DFT results

Crystal  System  Theory  Surface energy γ [J/m²]
scheelite-type yttrium orthovanadate  (001) slab, 11.1 Å film  PET-OMat-S (machine-learned potential)  0.62